{"formula": "monoclinic HfO2(-111) hydroxylated to 2.3 bridged and 2.3 terminal OH groups/nm²", "case": "surface Hf atom (bonded to 6 O, and to S of the adsorbate; 1.6 Å below the adsorbate-free surface's top heavy atom) beside reacted COS (turned into CHO2S (with OH from the slab, on Hf)), adsorbed at an areal density of 0.76/nm²", "xc": "r²SCAN ΔSCF on r²SCAN+rVV10 geometries", "remark": "its lab check passed, but had no case like this; other products may be lower; less sure for a transition metal in a compound", "Hf 4f7/2 core-level shift with respect to the substrate line [eV]": 0.17, "initial-state contribution to the substrate-referenced hafnium 4f7/2 binding-energy shift [eV]": 0.14, "ΔBE_final(Hf 4f7/2) vs. substrate peak [eV]": 0.03}